First-principles data

Rh(111) (clean surface), surface Rh atom (bonded to 9 Rh, and to O of the adsorbate; level with the adsorbate-free surface's top heavy atom; one of 3 alike) beside the adsorbed product of the step H2O → OH* + H* (H2O dissociates at a bond to H), 1.01 nm⁻² coverage | r2SCAN+rVV10 (remark: the product may have lower forms) | length of the shortest rhodium–rhodium bond: 2.61 Å | longest Rh–Rh bond: 2.75 Å | substrate–adsorbate bond distance d(Rh–O): 2.14 Å